Calculated properties

AlGa4 (I4/m) by DFT-r2SCAN => calculated bandgap 0.00 eV
AlGaN2 (Pmc21) by DFT-HSE06 => calculated bandgap 4.42 eV
CsCuPSe3 (P21/c) by DFT-r2SCAN => calculated bandgap 1.67 eV
AsPTa (C2/m) by DFT-r2SCAN => calculated bandgap 0.00 eV
Ge5Si4Sn (P1) by DFT-HSE06 => calculated bandgap 1.01 eV
LaO5Tc (I41/amd) by DFT-r2SCAN => calculated bandgap 2.12 eV
Bi3K8O24Ta5 (C2/m) by G0W0 with spin-orbit coupling => calculated bandgap 3.47 eV
AgAs2AuTe2 (Cc) by DFT-HSE06 => calculated bandgap 0.95 eV
BaIr4Si4 (I4/m) by DFT-r2SCAN => calculated bandgap 0.00 eV
K11In(PO4)4 (P1) by DFT-HSE06 => calculated bandgap 4.97 eV
In2S4Te (I4/m) by HSE06+D3 => calculated bandgap 2.43 eV
As4CuGaGeSi (I-4) by DFT-HSE06 => calculated bandgap 1.07 eV